## double perovskite Ba2LuNbO6, neutral oxygen monovacancy (VO), O-rich regime
r2SCAN results
ΔEf: 6.79 eV